Simulation summary

Q: What does PET-OMAD-S (machine-learned potential) give for ordered Hf0.5Zr0.5AgCuAl [P-4m2]?
A: The wavenumber of the lowest-lying optical phonon at the Brillouin zone centre (negative if imaginary) is 27.62 cm^-1.

Task: estimate the HSE06 result for In2O3 [Pbcn] (+3% biaxial strain in the (010) plane, other dimensions held).
Answer: wavenumber of the lowest-lying optical phonon at the Brillouin zone centre (negative if imaginary) 93.66 cm^-1